{"formula": "exchange reaction RuHF4(g) + BH3(g) → RuH2F3(g) + BH2F(g)", "xc": "ωB97M-V//ωB97X-D3(BJ) (ωB97X-V for some structures)", "Eckart κ for the highest-lying transition state (quartet path) at 100 °C": 1, "Eckart κ for the highest-lying transition state (quartet path) at 200 °C": 1, "Eckart κ for the highest-lying transition state (quartet path) at 300 °C": 1, "Eckart κ for the highest-lying transition state (quartet path) at 400 °C": 1}
{"formula": "WO2Cl2 + H2O2 → WO2(OOH)Cl + HCl (gas-phase protonolysis)", "xc": "ωB97M-V//ωB97X-D3(BJ)", "Eckart κ(T) for the highest transition state at T = 100 °C": 1.4, "Eckart κ(T) for the highest transition state at T = 200 °C": 1.2, "Eckart κ(T) for the highest transition state at T = 300 °C": 1.2, "Eckart κ(T) for the highest transition state at T = 400 °C": 1.1}
{"formula": "protolysis reaction Ti(CH3)Cl3(g) + (CH3)3CNH2(g) → Ti((CH3)3CNH)(CH3)Cl2(g) + HCl(g)", "xc": "ωB97M-V//ωB97X-D3(BJ)", "Eckart κ(T) for the highest transition state at T = 100 °C": 1.3, "Eckart κ(T) for the highest transition state at T = 200 °C": 1.2, "Eckart κ(T) for the highest transition state at T = 300 °C": 1.1, "Eckart κ(T) for the highest transition state at T = 400 °C": 1.1}
{"formula": "gas-phase silylation MoHCp(CO)3 + Si2H6 → Mo(SiH3)Cp(CO)3 + SiH4", "xc": "ωB97M-V//ωB97X-D3(BJ)", "Eckart κ(T) for the highest transition state at T = 100 °C": 1.1, "Eckart κ(T) for the highest transition state at T = 200 °C": 1.1, "Eckart κ(T) for the highest transition state at T = 300 °C": 1, "Eckart κ(T) for the highest transition state at T = 400 °C": 1}
{"formula": "the gas-phase ligand exchange WH2F4 + SiH4 → WH3F3 + SiH3F", "xc": "ωB97M-V//ωB97X-D3(BJ)", "remark": "a structure keeps a stray imaginary mode", "Eckart κ(T) for the highest transition state at T = 100 °C": 1, "Eckart κ(T) for the highest transition state at T = 200 °C": 1, "Eckart κ(T) for the highest transition state at T = 300 °C": 1, "Eckart κ(T) for the highest transition state at T = 400 °C": 1}
{"formula": "gas-phase insertion reaction of SiCl2 with VOCl3 giving VO(SiCl3)Cl2", "xc": "ωB97M-V//ωB97X-D3(BJ)", "Eckart κ(T) for the highest transition state at T = 100 °C": 0.99, "Eckart κ(T) for the highest transition state at T = 200 °C": 0.99, "Eckart κ(T) for the highest transition state at T = 300 °C": 0.99, "Eckart κ(T) for the highest transition state at T = 400 °C": 0.99}
{"formula": "the gas-phase abstraction Ta(CH3)3Cl2 + OH → Ta(CH2)(CH3)2Cl2 + H2O", "xc": "ωB97M-V//ωB97X-D3(BJ)", "Eckart κ(T) for the highest transition state at T = 100 °C": 1, "Eckart κ(T) for the highest transition state at T = 200 °C": 1, "Eckart κ(T) for the highest transition state at T = 300 °C": 1, "Eckart κ(T) for the highest transition state at T = 400 °C": 1}
{"formula": "the gas-phase abstraction Mo((CH3)3CN)2Cl2 + CH3 → Mo((CH3)3CN)2Cl + CH3Cl", "xc": "ωB97M-V//ωB97X-D3(BJ)", "Eckart κ(T) for the highest transition state at T = 100 °C": 1.6, "Eckart κ(T) for the highest transition state at T = 200 °C": 1.3, "Eckart κ(T) for the highest transition state at T = 300 °C": 1.2, "Eckart κ(T) for the highest transition state at T = 400 °C": 1.2}